First-principles data

Formula	Space group	System	Theory	Remark	Result
Al2GaB2P5	Cm, monoclinic	+4.5% strain along the [010] axis, no transverse cell relaxation	r²SCAN	-	ΔE vs. the undeformed cell 19.30 meV atom⁻¹; applied uniaxial stress (σ > 0 for tension) 7.873 GPa
InAl2P3	P3m1, trigonal	(0001) plane strained biaxially by +0.5%	HSE	-	calculated energy gap 2.01 eV
CaN2Cl2	C2/m, monoclinic	(001) plane strained biaxially by +1.6%	G0W0+BSE	-	spectral position of the lowest-energy bright exciton 7.921 eV; index of refraction at 589 nm (excitons included) 1.547
InLuZn	P-62m, hexagonal	-	HSE	-	lowest optical-branch frequency at the BZ center (negative for an imaginary mode) 79.00 cm-1
BaMgAu2V2O8	P-3, trigonal	lattice parameters set to BaMgAg2V2O8 values	r²SCAN+D3(BJ)-ATM	-	calculated direct gap E_g,dir 2.534 eV
HfTaSi	Ima2, orthorhombic	-	LDA	-	density of states N(E) averaged over approximately E_F ± 0.2 eV 0.545 states/eV per atom
Co4PtNi	P6/mmm, hexagonal	under 12 GPa	r²SCAN	-	magnetic moment 1.49 μB per atom
Mg2Sc6CO	Fm-3m, cubic	-	GGA-PBEsol	doubtful	electrical resistivity at 300 K 136.8 micro-ohm cm
CaNi2As2	P-3m1	-	GGA-PBEsol	-	ρ_0λ along c 20.04 10⁻¹⁶ Ω m²
AgAlSe2	P-4m2, tetragonal	(001) plane strained biaxially by -1.2%	PBEsol+D3(BJ)	-	ΔE vs. the undeformed cell 1.327 meV atom⁻¹; mean in-plane stress (negative in compression) -0.714 GPa
CaMgAsCl	R-3m, rhombohedral	under 6 GPa	DD-r²SCANH	-	calculated direct gap E_g,dir 4.060 eV
Ba3Ag2Cd2As4	P-3m1, trigonal	-	GGA-PBEsol	-	modulus of rigidity (Hill average) 30.86 GPa; modulus of elasticity (Hill average) 77.34 GPa; single-crystal elastic constant C11 108.7 GPa; single-crystal elastic constant C12 35.93 GPa; single-crystal elastic constant C13 28.74 GPa; single-crystal elastic constant C33 74.81 GPa
La2PdIrMg4	Amm2	-	optB88-vdW	doubtful: it includes the strain energy of another functional's geometry	heat of formation -0.54 eV atom⁻¹
Cd2YPO6	R-3, rhombohedral	-	vdW-DF-cx	-	conduction-band effective mass 0.33 mₑ
Mg2HfZrN4	P2/m	+2.4% biaxial strain in the (010) plane	HSE	-	calculated direct gap E_g,dir 2.029 eV
beta-PbO2	P42/mnm	-2.4% biaxial strain in the (100) plane	LDA	-	calculated direct gap E_g,dir 0.425 eV
LaIrSiO	P4/nmm, tetragonal	-	r²SCAN	-	heat of formation -2.00 eV atom⁻¹
TaAuAl	P63/mmc, hexagonal	-	SevenNet-l3i5 (machine-learned potential)	-	modulus of rigidity (Hill average) 38.01 GPa; modulus of elasticity (Hill average) 106.7 GPa; single-crystal elastic constant C11 246.7 GPa; single-crystal elastic constant C12 183.7 GPa; single-crystal elastic constant C13 155.5 GPa; single-crystal elastic constant C33 205.5 GPa
In4NPAs2	P-42m, tetragonal	-	HSE12s	without LO-TO splitting	ω_max(Γ) 438 cm-1
ScCuGa2	R-3m	-	GGA-PBEsol	-	electrical resistivity at 300 K 21.6 micro-ohm cm
NaH2SI	Pmma, orthorhombic	-	DSH	-	calculated direct gap E_g,dir 6.450 eV
Mg2Cd5STe6	R3m	+2.4% biaxial strain in the (0001) plane	HSE	-	average volume per atom 34.3 Å³/atom
half-Heusler NaMgP	F-43m	-	rSCAN	-	average volume per atom 21.1 Å³/atom
Heusler MnRh2Al	-	-	vdW-DF2	-	lowest optical-branch frequency at the BZ center (negative for an imaginary mode) 172.4 cm-1
LaPdSi	I41md	-	PET-OMat-S (machine-learned potential)	-	K_0 85 GPa
HfZr2Co3Zn3In3	Imm2, orthorhombic	(001) plane strained biaxially by +0.5%	HSEsol	-	average volume per atom 15.6 Å³/atom
HfIr5Al4	P4/mmm, tetragonal	-	HISS	-	density of states N(E) averaged over approximately E_F ± 0.2 eV 0.125 states/eV per atom
SrBaNI	P-3m1, trigonal	-	LDA	-	calculated energy gap 1.02 eV
CsNa2H2F	Immm, orthorhombic	-	mTASK	-	calculated energy gap 7.22 eV
Ni2Zn2Ge	P-3m1, trigonal	-	HSE	-	single-crystal elastic constant C44 51.06 GPa; Voigt-Reuss-Hill Poisson ratio ν_VRH 0.317; isotropic aggregate V_P 5.080 km/s; polycrystalline transverse sound velocity 2.632 km/s; Debye temperature Θ_D from the average sound velocity 367.1 K
HfPdNi2Ge2	P4mm	+3% biaxial strain in the (001) plane	PET-OMat-S (machine-learned potential)	-	ΔE vs. the undeformed cell 11.26 meV atom⁻¹; mean in-plane stress (negative in compression) 3.972 GPa
Zn2In3AlO8	R-3m, rhombohedral	-	GW (G₀W₀@r²SCAN)	-	calculated direct gap E_g,dir 3.430 eV